Simulation summary

adsorbed layer of N atoms on Ir(100), 1.19 nm² cell by rev-vdW-DF2 (remark: lies above a mixture of thinner and denser layers in rev-vdW-DF2) => work function Φ at 3.4 nm⁻² 5.78 eV, mean Bader charge per adsorbate at 3.4 per nm² -0.81 e